Calculated properties

F-passivated Si(001)-(2×1), reaction H2(g) + F* → H* + HF(g) (exchange with a surface group; the two bonds swap partners) at a surface Si atom, in-plane supercell area 2.36 nm² by transition-state theory on ωB97M-V//r2SCAN+rVV10 with a CCSD(T) cluster correction (remark: not checked against measurements) → log10 of the rate in s⁻¹ per unoccupied site for gas-phase reactant at 1 Torr crossing the barrier at 400 °C -12.8, log10 of the rate in s⁻¹ per unoccupied site for gas-phase reactant at 1 Torr crossing the barrier at 600 °C -8.9, log10 of the rate in s⁻¹ per unoccupied site for gas-phase reactant at 1 Torr crossing the barrier at 800 °C -6.5, log10 of the rate in s⁻¹ per unoccupied site for gas-phase reactant at 1 Torr crossing the barrier at 1000 °C -4.7
α-cristobalite SiO2(101) with 4.9 single silanols per nm², etch step (*O)2SiF2 + HF(g) → (*O)SiF3 + *OH (HF breaking the Si-O back bond, with a neighbouring group of the surface as the proton's relay; once the site has reacted with 1 HF), 1.63 nm² cell by transition-state theory on ωB97M-V//r2SCAN+rVV10 with a CCSD(T) cluster correction (remark: r2SCAN+rVV10 missed its lab check on barriers) → base-10 logarithm of the forward rate per unoccupied site in s⁻¹, from the gas at 1 Torr, 25 °C -20.7, base-10 logarithm of the forward rate per unoccupied site in s⁻¹, from the gas at 1 Torr, 250 °C -11.4, base-10 logarithm of the forward rate per unoccupied site in s⁻¹, from the gas at 1 Torr, 600 °C -6.5, log10 of the rate constant (s⁻¹) from the adsorbed state at 25 °C -17.9, log10 of the rate constant (s⁻¹) from the adsorbed state at 250 °C -5.3, log10 of the rate constant (s⁻¹) from the adsorbed state at 600 °C 1.3
H-terminated Si$_{0.5}$Ge$_{0.5}$(001)-(2×1), pseudomorphically strained to Si (−2.0%), reaction Ge2H6(g) + H* → GeH3* + GeH4(g) (exchange with a surface group; the molecule's Ge atom gives one of its own H atoms to the leaving group, and takes the surface's) at a surface Si atom, in-plane supercell area 2.36 nm² by transition-state theory on r2SCAN+rVV10 (remark: not checked against measurements; a lower path may exist; one random arrangement of the alloy) → log10 of the rate in s⁻¹ per unoccupied site for gas-phase reactant at 1 Torr crossing the barrier at 400 °C -8.3, log10 of the rate in s⁻¹ per unoccupied site for gas-phase reactant at 1 Torr crossing the barrier at 600 °C -5.7, log10 of the rate in s⁻¹ per unoccupied site for gas-phase reactant at 1 Torr crossing the barrier at 800 °C -4.0, log10 of the rate in s⁻¹ per unoccupied site for gas-phase reactant at 1 Torr crossing the barrier at 1000 °C -2.9, log10 of the rate constant in s⁻¹ from the adsorbed state at 400 °C 0.4, log10 of the rate constant in s⁻¹ from the adsorbed state at 600 °C 3.4